First-principles data

Na2In3Br4Cl (C2/m) by mBEEF (remark: doubtful: it includes the strain energy of another functional's geometry) => mixing energy relative to Na2In3Br5 and Na2In3Cl5 in the C2/m structure 7.833 meV per atom